Calculated properties

## VMo2 (space group I4/mmm), (001) surface, 4.6-Å-thick slab
r2SCAN+SOC results
surface energy: 3.58 J/m2

## Pd3Sn (space group I4/mmm), (100) surface, 8.1 Å film
rev-vdW-DF2 results
remark: doubtful: it includes the strain energy of another functional's geometry
surface energy: 1.56 J/m2

## BaY4In5 (space group P4/mmm), (110) surface, 5.3-Å-thick slab
HSE06 results
remark: doubtful: it includes the strain energy of another functional's geometry
surface energy: 0.79 J/m2

## ordered ScTa0.5Nb0.5Ge (space group P-4m2), (001) surface, 7.4-Å-thick slab
HSEsol results
remark: doubtful: it includes the strain energy of another functional's geometry
surface energy: 1.22 J/m2

## Ga2AlBAs4 (space group Cm), (010) surface, 7.7-Å-thick slab
r2SCAN+rVV10 results
surface energy: 0.82 J/m2

## PtBiS (space group P213), (001) surface, 6.3-Å-thick slab
HSE06 results
remark: doubtful: it includes the strain energy of another functional's geometry
surface energy: 0.37 J/m2

## Ca2Ni2GaC (space group Immm), (100) surface, 8.0-Å-thick slab
HSE06 results
remark: doubtful: it includes the strain energy of another functional's geometry
surface energy: 1.39 J/m2

## MgZr2N3 (space group Pnma), (001) surface, 14.3-Å-thick slab
PET-MAD-S 1.6 (machine-learned potential) results
surface energy: 2.62 J/m2

## V4AgTe8 (space group F-43m), (001) surface, 5.4-Å-thick slab
MACE-MPA-0 (machine-learned potential) results
surface energy: 0.20 J/m2

## AuSn (space group Pnma), (001) surface, 8.3-Å-thick slab
PBEsol results
surface energy: 0.64 J/m2

## Sc2ZrGa2 (space group P4/mbm), (101) surface, 12.3-Å-thick slab
LDA results
remark: doubtful: it includes the strain energy of another functional's geometry
surface energy: 1.61 J/m2

## ordered Mg0.5Zn0.5Se (space group Pna21), (010) surface, 8.2-Å-thick slab
optB88-vdW results
remark: doubtful: it includes the strain energy of another functional's geometry
surface energy: 0.53 J/m2

## PdIn (space group P213), (001) surface, 10.4-Å-thick slab
r2SCAN+D3(BJ)-ATM results
surface energy: 1.17 J/m2

## WMo2O6 (space group P42/mnm), (100) surface, 7.4 Å film
r2SCAN results
surface energy: 1.60 J/m2

## CsY2TlSe4 (space group P-6m2), (11-20) surface, 6.2 Å film
SevenNet-l3i5 (machine-learned potential) results
surface energy: 0.51 J/m2

## Ta5W (space group Cmmm), (010) surface, 20.8-Å-thick slab
EAM (force field) results
surface energy: 1.99 J/m2